Computed values

r2SCAN run on Fe9Rh7 (Pm-3m) finished: ΔEf = -0.23 eV per atom
r2SCAN run on Ba7In3O2 (Cmmm) finished: ΔEf = -1.26 eV per atom
r²SCAN+rVV10 run on C10H5BrO3 (P-1) finished: ΔEf = -0.19 eV per atom
r2SCAN run on Ag3Cl6F2Ir (C2/m) finished: ΔEf = -0.80 eV per atom
r2SCAN run on Cs2HAsO4·2H2O (P21/c) finished: ΔEf = -1.44 eV per atom
r2SCAN run on Gd2Ge2O7 (P1) finished: ΔEf = -2.77 eV per atom
r²SCAN+rVV10 run on C12H15Cl3NO5P (P21) finished: ΔEf = -0.36 eV per atom
r2SCAN run on Fe3Pd2Rh3 (Immm) finished: ΔEf = -0.14 eV per atom
r²SCAN+rVV10 run on C4H4ClCuN2S (P-1) finished: ΔEf = -0.14 eV per atom
r²SCAN+rVV10 run on C12H8Br2CoN4 (P-1) finished: ΔEf = 0.01 eV per atom
r2SCAN run on CrLa2N3 (C2/c) finished: ΔEf = -1.31 eV per atom
r2SCAN run on BCNiTb (P4/nmm) finished: ΔEf = -0.61 eV per atom
r2SCAN run on Ru5Sn7 (I4mm) finished: ΔEf = -0.08 eV per atom
r2SCAN run on NbPt12Ti3 (P4/mmm) finished: ΔEf = -0.83 eV per atom
r²SCAN+U run on Cl8NaPuSn2 (P-1) finished: ΔEf = -1.70 eV per atom
r2SCAN run on Al2Ca8Ga (C2/m) finished: ΔEf = -0.24 eV per atom
r²SCAN+rVV10 run on C11H9N3O2 (P21) finished: ΔEf = -0.15 eV per atom
r2SCAN run on CoTi3 (Pnma) finished: ΔEf = -0.11 eV per atom
r²SCAN+rVV10 run on K2LiNp3S8 (P1) finished: ΔEf = -1.62 eV per atom
r2SCAN run on Zr10Al6O (P-31m) finished: ΔEf = -0.73 eV per atom
r2SCAN run on TiTc (Pm-3m) finished: ΔEf = -0.53 eV per atom
r²SCAN+rVV10 run on Ga2LiNaSe4 (I-4) finished: ΔEf = -1.00 eV per atom
r²SCAN+U run on O24P6VW3 (P1) finished: ΔEf = -2.38 eV per atom
r2SCAN run on Ag3In9Sr (C2/m) finished: ΔEf = -0.14 eV per atom